Calculated properties

Calculations on Ti₂HfO₅ (Cm, no. 8) (+2.4% (001) biaxial strain) with r2SCAN yield a volume per atom of 12.1 Å³ per atom. Calculations on Lu₂GaAlO₆ (Cm, no. 8) with HSE06@PBE yield a theoretical smallest valence-to-conduction band gap at the same k-point of 5.209 eV. In experiments on HfSi (Pnma), the formation enthalpy is -34 kcal/mol (298 K, listed as formation energy). With optB88-vdW, we obtain for FeB-type HfSi (Pnma) (remark: doubtful: it includes the strain energy of another functional's geometry) an enthalpy of formation of -0.73 eV/atom. With revPBE+D3(BJ), we obtain for AlB₅N₆ (R32, no. 155) (+1% (0001) biaxial strain) an electron effective mass m* of 0.99 m_e.